Task: estimate the r²SCAN result for La3RhIrPdSn3 in P-6.
Answer: Ir 5d orbital occupancy per atom 8.1, occupied Ir 5d band centre relative to E_F -2.29 eV, Pd 4d orbital occupancy per atom 9.3, occupied Pd 4d band centre relative to E_F -3.15 eV, Sn 5s orbital occupancy per atom 1.3 and occupied Sn 5s band centre relative to E_F -7.43 eV

Task: estimate the r²SCAN result for Y11Cu4In9 in Cmmm, No. 65.
Answer: In 5p orbital occupancy per atom 2.4 and occupied In 5p band centre relative to E_F -2.21 eV

Q: What does r²SCAN give for V2CoB2 in P4/mbm, No. 127?
A: The V 3d orbital occupancy per atom is 3.9, the occupied V 3d band centre relative to E_F is -2.75 eV, the Co 3d orbital occupancy per atom is 7.6, the occupied Co 3d band centre relative to E_F is -3.17 eV, the B 2p orbital occupancy per atom is 2.7 and the occupied B 2p band centre relative to E_F is -4.39 eV.

Q: What does r²SCAN give for Ba2Pd6InP in R-3m, No. 166?
A: The In 5p orbital occupancy per atom is 2.3, the occupied In 5p band centre relative to E_F is -2.28 eV, the P 3p orbital occupancy per atom is 3.8 and the occupied P 3p band centre relative to E_F is -4.02 eV.